## H-covered Si(001)-2×1, band of the Ge-B stretch of BH2 bonded to two Ge (the lower in wavenumber of 2 such; one mode per cell) at the reacting site after the step BH3(g) + H* → BH2* + H2(g) (at a surface Ge atom next to Ge), 2.4 nm² cell
PBEsol results
remark: not checked against measurements; the product may have lower forms
IIR per cell (E ⊥ surface): 0.0 km/mol

## reaction Ru(acac)3* → Ru(acac)2* + acac* on Al-terminated RuAl(100) precovered with 2.5 CH3 per nm², 1.61 nm² cell, acac: acetylacetonate
rev-vdW-DF2 results
remark: DFT didn't follow the whole path
length of the breaking Ru-O bond in the transition state: 2.06 Å
magnitude of the imaginary frequency at the transition state in the rigid-slab approximation: 37 cm-1
net QTAIM charge on the adsorbate in the transition state: -2.54 e
ZPE correction to the forward barrier: -0.01 eV

## Al7BN8 [Cm], point defect Ni_Al, ordered alloy, Wyckoff position 4b, coordinated by 4 N at an average distance of 1.90 Å
r2SCAN with HSE06 band edges results
remark: less sure for a partly filled d or f shell; an unsure finite-size correction; the carriers may be the host's own; a charge may not be stable; the host's gap may be too narrow; this method missed its lab check
trap level Et − Ev (2-/3-): 4.76 eV
trap depth Ec − Et (2-/3-): 0.33 eV

## reactant complex for gas-phase oxidative addition of Si2H6 to MoI4 to give Mo(SiH3)2I4, triplet state
ωB97X-D3(BJ) results
relative entropy at 298 K and 1 bar (vs. separated reactants): -124.4 J/(mol K)
Hirshfeld charge of the first reactant fragment: 0.10 e
spin density summed over the first reactant's atoms: 1.99